Calculated properties

β-Si3N4(10-10) with 4.5 NH2 and 4.5 NH per nm², after replacing 3.0 NH2 per nm² by F, 1.32 nm² cell / r2SCAN+rVV10 (remark: from a provisional projection) / mean F-Si ICOHP (added F bonded to 1 Si): -8.49 eV / mean F-Si bond order ICOBI (added F bonded to 1 Si): 0.62
4H-SiC(000-1) terminated by one H per top-layer C atom, after adsorption of 2.0 HF nm⁻², 0.98 nm² cell / r2SCAN+rVV10 (remark: a rebuilt layer, which a real surface needn't reach; from a provisional projection; on the hexagonally stacked one of this polytype's two terraces) / mean F-Si ICOHP (added F bonded to 1 Si): -8.32 eV / mean F-Si bond order ICOBI (added F bonded to 1 Si): 0.63